Simulation summary

Compound	Symmetry	Case	Method	Remark	Result
glassy InGaZnO4	-	O atom (bonded to 3 In; 2.93 Å from the defect) at an O vacancy holding one H (charge -1; as H on metal; the missing O was bonded to 1 In, 1 Ga and 1 Zn; nearest metals Ga at 1.4 Å, In at 1.7 Å, Zn at 2.2 Å, Zn at 3.3 Å and In at 3.5 Å)	r²SCAN	not checked against measurements; a learned potential made the glass; metals trap two of the electrons, and in HSE06 such forms are almost never as stable as charge +1; without the cell's charged background, about 0.2 eV higher per unit of positive charge; with the core hole its sign may differ	initial-state oxygen 1s core-electron binding energy minus its mean value in the film without defects -0.36 eV; O 1s binding energy shift without final-state effects, relative to the same atom in the absence of the defect 0.03 eV
mono-H-terminated Si(100)-(2×1) (one H bonded to each dimer atom)	-	etch step (*Si)SiCl3 → *SiCl + SiCl2(g) (SiCl2 leaving; once the site has reacted with 2 HCl), simulation cell with a 1.18 nm² cross-section parallel to the surface	transition-state theory on ωB97M-V//r2SCAN+rVV10	r2SCAN+rVV10 missed its lab check on barriers; the products lie above the transition state	lg(k/s⁻¹) for passage over the barrier at 25 °C -13.5; lg(k/s⁻¹) for passage over the barrier at 250 °C -1.9; lg(k/s⁻¹) for passage over the barrier at 600 °C 4.3
an isolated pair of neutral Mo and I atoms	-	lowest electronic state found, spin-unrestricted	scalar-relativistic r2SCAN	-	⟨S²⟩ at 0.35 Å 0.76; ⟨S²⟩ at 0.4 Å 0.76; ⟨S²⟩ at 0.45 Å 3.82; ⟨S²⟩ at 0.5 Å 8.76; ⟨S²⟩ at 0.6 Å 3.76; ⟨S²⟩ at 0.7 Å 0.77
a-SiO2 slab with 4.1 surface OH per nm²	-	reaction O-H* + WCl5 → O-WCl4* + HCl at a full inhibitor layer of acetic acid (bound by AcOH + OH* → C2H3O2* + H2O; 3.4 per nm²), supercell area 1.45 nm², p_gas = 10 Pa	transition-state theory on rev-vdW-DF2//r2SCAN+rVV10	not checked against measurements; one patch of a glass that a learned potential made; the slab has a lower form; with estimated vibrations	log10(k/s⁻¹) from the adsorbed state at 400 °C -6.3
beta-Ga2O3	C2/m	N on O's site, on the O site with 3 Ga neighbours at a mean 1.91 Å, net spin 1 μB at charge +2 and 0 μB at charge +1, in a metastable form at charge +1	HISS	such values missed their lab check	vertical transition energy for radiative electron capture, initial charge state +2 0.84 eV; vertical photoionization energy for electron emission from charge state +1 4.64 eV
shorted MIM capacitor with a wurtzite ZnO(0001) dielectric and Pt(111) electrodes	-	monodomain ferroelectric 8 cation layers thick, fcc Pt constrained to its in-plane lattice, abrupt interfaces	PBEsol with a finer k-mesh on r2SCAN+rVV10 geometries	the same calculation in r2SCAN+rVV10 missed its lab check; carriers spilled into the film in r2SCAN+rVV10, so barriers and fields reflect a pinned band edge, not the interface; includes any change in the interface's bonding	n-type Schottky barrier for P away from the electrode relative to P toward it -0.58 eV
tetragonal (P42/nmc) Hf0.5Zr0.5O2 with Sc on 6.25% of the cation sites and compensating vacancies on 1.56% of the O sites	-	clamped to the polar phase's (111) plane at 0% biaxial strain, in its own lowest orientation, one quasi-random Hf15Zr15Sc2O63 cell	GGA-PBEsol	the same calculation in r2SCAN+rVV10 missed its lab check	mean static relative permittivity at constant strain 51.5; clamped out-of-plane static dielectric constant, with the fourfold axis tilted about 55° from the normal 52.9; ε_min^S (static, smallest principal value) 20.4; second-largest principal static permittivity at constant strain 62.9; largest principal static dielectric constant at fixed strain 71.3
gaseous SiF(OSiH3)	-	name: fluoro(siloxo)silicon	ωB97M-V without VV10//ωB97X-D3(BJ)	not checked against measurements	mean static electronic polarizability ⟨α⟩ 8.57 Å^3